Calculated properties

When AuPdIn (F-43m) is calculated with PBEsol, the lowest q = 0 optical phonon frequency ν_opt (minus sign if imaginary) is 115.2 1/cm.